compound	space group	case	theory	result
Hg₃Se₇Zn₄	I-4m2, No. 119	-	PBEsol	formation energy -0.45 eV per atom
VWCN	P3m1	+0.8% uniaxial strain along [11-20]	vdW-DF-cx	density of states within about 0.2 eV of the Fermi level 0.224 states/eV per atom; mean Fermi velocity 2.692 10⁵ m/s; energy relative to the unstrained cell 1.056 meV/atom; uniaxial stress, positive in tension 4.592 GPa
Ru₅Si₄Ti	P4/mmm, No. 123	-	PET-OMat-S (machine-learned potential)	elastic constant C44 76.28 GPa; Poisson's ratio (Hill average) 0.313; longitudinal speed of sound in a polycrystal 6.612 km/s; transverse speed of sound in a polycrystal 3.453 km/s; elastic Debye temperature 488.8 K
GeIrPd	P-62m, No. 189	-	PBEsol+SOC	density of states within about 0.2 eV of the Fermi level 0.658 states/eV per atom
BaNiO₄Sr₂	C2/c, No. 15	-	HSE06	magnetic moment 0.25 μB per atom
γ-CsPbI3	Pnma	-1.6% uniaxial strain along [100]	PBEsol	lowest optical phonon at the zone centre (negative if imaginary) 16.88 cm⁻¹
S₂Te₂WZr	P3m1, No. 156	at 6 GPa	HSE06	density of states within about 0.2 eV of the Fermi level 0.276 states/eV per atom
In2CdF4	I4/mmm	+3.6% biaxial strain in the (001) plane	PBEsol0	theoretical smallest direct gap 2.456 eV